DFT results

InAl3SbAs3 (P3m1), +1.5% biaxial strain in the (10-10) plane
functional: r²SCAN
calculated smallest valence-to-conduction band gap at the same k-point: 0.701 eV

monoclinic Cs4Pt2S2TeSe (Cm, monoclinic), P = 4 GPa
functional: r²SCAN
total (electronic + ionic) dielectric constant: 8